Simulation summary

* Bi2Sb4Se2Te7 (space group Cm): SevenNet-0+D3(BJ) (machine-learned potential) G_VRH 12.53 GPa, VRH Young's modulus 34.28 GPa
* HfZrBr4Cl4 (space group P2): rVV10 (remark: doubtful: it includes the strain energy of another functional's geometry) formation energy referenced to the P2 phases of HfZrCl8 and HfZrBr8 0.630 meV per atom
* Mg5S3Se2 (space group Cm), (010) surface, 4.1 Å film: DFT (PBEsol) electron affinity (EA) 3.29 eV
* rutile GeO2 (space group P42/mnm), B substituting for Ge, 1 in 8: r2SCAN meta-GGA net spin magnetisation per cell 0.969 μB, largest atomic spin magnetic moment 0.226 μB